Simulation summary

When a free-standing (100) film of 6 cation layers cut from brookite (Pbca) TiO2 (indexed on a 9.2 × 5.4 × 5.1 Å cell, with 1 H2O taken up on each face per 28 Å² cell) is calculated with HSE06 on r2SCAN+rVV10 geometries (remark: not checked against measurements; these methods wrongly put other TiO2 phases below rutile), the energy relative to the bulk rutile (P42/mnm) phase and free H2O at 0 K is 54.4 meV per cation and the energy of the crystal that it was cut from relative to the bulk rutile (P42/mnm) phase is -41.7 meV per cation. When the dissociation of CoClBr2⁻ into CoClBr⁻ and Br in the gas phase is calculated with ωB97M-V//ωB97X-D3(BJ) (remark: not checked against measurements; unsure, as CCSD(T) disagrees), the dissociation energy at 0 K is 3.05 eV. When an intermediate in the gas-phase ligand-exchange reaction InF3 + BH3 → InHF2 + BH2F (singlet, with both the old and the new bonds) is calculated with ωB97X-D3(BJ), the B-F distance (bond that the reaction forms) is 1.48 Å and the B-F Mayer bond order (bond that the reaction forms) is 0.74. When an O atom (bonded to 2 Ga and 1 Zn; 3.69 Å from the defect) at interstitial H (charge +1; as a hydroxyl; nearest metals Ga at 2.3 Å, Zn at 2.3 Å, Ga at 2.4 Å, Ga at 2.6 Å and Zn at 2.8 Å) in amorphous oxide of Ga and Zn in the atomic ratio 1:1 is calculated with HSE06 on r2SCAN geometries (remark: such values missed their lab check; a learned potential made the glass), the quadrupole coupling C_Q of ¹⁷O is 5.47 MHz. We ran r2SCAN ΔSCF on a W interstitial defect (W_i) in 4H-carborundum (4H polytype, charge 0, atom: Si with 4 C at 1.78 to 1.88 Å, 4.0 Å from the defect) (remark: such values missed their lab check; the frozen core may make Si's shifts 10 to 20% too large) and found that its core-level Si 2p binding-energy shift (relative to the same site in the perfect crystal) is -0.24 eV, its core-level Si 2p binding-energy shift (relative to the mean over Si's sites in the perfect crystal) is -0.25 eV, its initial-state part of the Si 2p shift (relative to the same site in the perfect crystal) is -0.21 eV and its final-state (screening) part of the Si 2p shift (relative to the same site in the perfect crystal) is -0.03 eV. We ran r2SCAN on HSE06 geometries on the Ge–C complex (Ge_Si–C_i) in diamond cubic elemental silicon (charge +1, spin 1/2, about Cs symmetry, nucleus: C with 3 Si at 1.77 to 1.85 Å, part of the defect and with the most spin) (remark: sensitive to the k-mesh) and found that its net spin on the atom (in its Voronoi cell) is 0.533 electrons. When the c-type screw dislocation threading along [0001] in aluminium nitride [P63mc, #186] (Burgers vector [0001], line along [0001], lowest core structure found, dipole array with cores 19 Å apart) is calculated with HSE06 on r2SCAN geometries (remark: not checked against measurements), the line energy (core and elastic parts) is 4.371 eV/Å. We ran optB88-vdW//r2SCAN+rVV10 on the reaction [C2H3O2]* + Hf(OiPr)4 → OiPr* + [C2H3O2]Hf(OiPr)3 (Hf(OiPr)4 = tetraisopropoxohafnium) at a full inhibitor layer of acetic acid (bound by AcOH + NH2* → C2H3O2* + NH3; 4.3 per nm²), less one molecule per cell, on amorphous Si3N4 with 4.3 NH2 and 4.3 NH per 100 Å² of surface (1.16 nm² cell) (remark: not checked against measurements; crowded by its periodic images; from a constrained structure, not a true saddle; its edge-sharing tetrahedra may be unusually reactive; one patch of a glass that a learned potential made; the slab has a lower form) and found that its activation barrier (from the adsorbed state) is 1.97 eV. When Sb replacing In (Sb_In) in zinc blende indium(III) phosphide [F-43m, #216] (charge +2, no free-carrier scattering) is calculated with PBEsol (partly with r2SCAN force constants) + T-matrix and Boltzmann transport (remark: the same calculation in r2SCAN missed its lab check on dopants that give free carriers; the defect's scattering is probably a little low), the threshold defect concentration (lowering the lattice thermal conductivity at 300 K by 10%) is 1.4e+19 cm⁻³ and the threshold defect concentration (lowering the lattice thermal conductivity at 300 K by 50%) is 2.6e+20 cm⁻³. We ran LAK on r2SCAN geometries on an In atom (bonded to 5 O; 3.64 Å from the defect) at interstitial H (charge +1; as a hydroxyl; nearest metals Ga at 2.3 Å, Zn at 2.6 Å, Zn at 2.9 Å, Zn at 3.6 Å and Zn at 3.6 Å) in InGaZnO4 (amorphous, low density, 5.53 g/cm³) (remark: such values missed their lab check, which had only other elements; a learned potential made the glass; includes a lasting rearrangement of the glass) and found that its quadrupole coupling C_Q of ¹¹⁵In is 173 MHz. We ran r2SCAN+rVV10 on Mo3 adsorbed on single-layer 1T-PtSe2 (unreacted with the surface) (remark: this method missed its lab check; rests on an intact structure that is metastable against reacting with the surface; a lower structure may have been missed; the flat form isn't level) and found that its energy of the heaped or upright form less the flat-lying form is 0.61 eV. We ran PBE0-D3(BJ) on the gas-phase reaction Sn(vinyl)Cl3 → SnHCl3 + C2H2 (remark: not checked against measurements) and found that its reaction enthalpy at 298 K is 191.3 kJ/mol and its reaction entropy at 298 K and 1 bar is 135 J/(mol K). When beta-PdCu is calculated with PBEsol (remark: not checked against measurements), the ballistic conductance per area (across the (001) plane) is 0.929 ×10¹⁵ S/m², the ballistic conductance per area (across the (110) plane) is 0.823 ×10¹⁵ S/m², the ballistic conductance per area (across the (111) plane) is 0.864 ×10¹⁵ S/m² and the ballistic conductance per area (mean over all planes) is 0.868 ×10¹⁵ S/m². When an O vacancy (charge 0; 0.2 Å into the amorphous SiO2 from the interface; nearest its centre are Si at 1.3 Å, Si at 1.4 Å and O at 2.2 Å) in a stack of SiO2/Si(110) is calculated with PBEsol on HSE06 geometries (remark: atoms' shifts narrowly missed their lab check; one small model of the interface), the initial-state Si 2p binding-energy shift caused by the defect (one atom 3.1 Å from the defect's centre, the higher in value of 2 sorts there) is 0.14 eV, the initial-state O 1s binding-energy shift caused by the defect (one atom 3.3 Å from the defect's centre) is 0.05 eV, the initial-state Si 2p binding-energy shift caused by the defect (one atom 3.4 Å from the defect's centre) is 0.29 eV, the initial-state O 1s binding-energy shift caused by the defect (one atom 3.4 Å from the defect's centre) is 0.05 eV, the initial-state Si 2p binding-energy shift caused by the defect (one atom 3.5 Å from the defect's centre) is 0.06 eV and the initial-state Si 2p binding-energy shift caused by the defect (one atom 3.6 Å from the defect's centre) is -0.06 eV. We ran LAK on r2SCAN geometries on an O atom (bonded to 1 In, 1 Ga and 2 Zn; 2.87 Å from the defect) at interstitial H (charge +1; as a hydroxyl; nearest metals Zn at 2.4 Å, Zn at 2.5 Å, In at 2.6 Å, Zn at 2.7 Å and Zn at 3.0 Å) in non-crystalline In–Ga–Zn oxide with [In]:[Ga]:[Zn] = 1:3:2 (remark: such values missed their lab check; a learned potential made the glass) and found that its quadrupole coupling C_Q of ¹⁷O is 2.40 MHz. When the gas-phase reaction SiMe3(NC4H8) + H2O → SiMe3(OH) + pyrrolidine (NC4H8: pyrrolidino) is calculated with PBE0-D3(BJ) (remark: not checked against measurements; the barrier from the reactants' complex may be much higher), the activation enthalpy at 298 K (one step, from separated reactants) is 73.9 kJ/mol and the activation entropy at 298 K and 1 bar (one step, from separated reactants) is -165 J/(mol K). We ran LDA on the P21/c monoclinic phase of ZrO2 with Sc dopants on 6.25% of cation sites and Ta co-dopants on 6.25% (stress-free, one quasi-random Zr28Sc2Ta2O64 cell) (remark: not checked against measurements) and found that its mean optical permittivity is 5.34. When the removal of one surface atom as AlH(g) on Al(111) + 4.8 H/nm² (adsorbed on the bare surface) (0.83 nm² cell) is calculated with rev-vdW-DF2//r2SCAN+rVV10 (remark: not checked against measurements; a rebuilt layer, which a real surface needn't reach; an upper bound), the removal energy (at the easiest site found, with any ligands taken from the surface) is 3.03 eV. We ran rev-vdW-DF2 on the reaction Ir(C2H4)2Cp(g) + 18 H2O(g) → Ir(s) + 9 CO2(g) + 49/2 H2(g) (remark: this method missed its lab check, putting depositions too far uphill) and found that its electronic reaction energy is 7.06 eV, its reaction free energy with each gas at 1 bar (200 °C) is -4.49 eV, its reaction free energy with each gas at 1 bar (300 °C) is -6.01 eV and its reaction free energy with each gas at 1 bar (400 °C) is -7.59 eV. We ran r²SCAN on interstitial K in a-SiCN:H with 39 at.% H (charge +1, mean over cells' lowest sites) (remark: the glass is a bond-switching model) and found that its Bader charge of K is 0.87 e and its net spin moment is 0 μB. We ran ωB97M-V//ωB97X-D3(BJ) on the gas-phase dissociation ZrCl3(SMe)⁻ → ZrCl2(SMe) + Cl⁻ (remark: not checked against measurements) and found that its dissociation energy at 0 K is 2.96 eV. When trichloro(cyclopentadienyl)hafnium adsorbed on a full inhibitor layer of acetylacetone (enol) (bound by Hacac → C5H7O2* + ½ H2; 2.7 per nm²), less one molecule per cell, on bare copper(111) (1.48 nm² cell, gas at 10 Pa) is calculated with transition-state theory on optB88-vdW//r2SCAN+rVV10 (remark: not checked against measurements; the inhibitors move aside, over an unknown barrier; with estimated vibrations), the log10 of the equilibrium fractional coverage by the intact molecule, ignoring reactions (250 °C) is -6.3. When [Pd(NH2OH)(H2O)3]2+ in water (square planar, singlet, ligand bound by 1 amine N, protonated at O on N; ligand, in any protonation state: hydroxylamine) is calculated with B3LYP-D4/C-PCM with 12 explicit outer waters (remark: a structure keeps a stray imaginary mode), the mean bond length from Pd to the ligand's amine N is 2.012 Å, the mean bond length from Pd to water is 2.066 Å, the number of hydrogen bonds donated to the outer waters is 8 and the number of hydrogen bonds accepted from the outer waters is 3. We ran scalar-relativistic r2SCAN on the Cl + Au system (two neutral atoms in free space) (lowest electronic state found, positive if the Au end is positive) and found that its dipole moment (0.3 Å apart) is 4.42 D, its dipole moment (0.35 Å apart) is 4.50 D, its dipole moment (0.4 Å apart) is 4.50 D, its dipole moment (0.45 Å apart) is 4.13 D, its dipole moment (0.5 Å apart) is 3.34 D and its dipole moment (0.6 Å apart) is 2.27 D.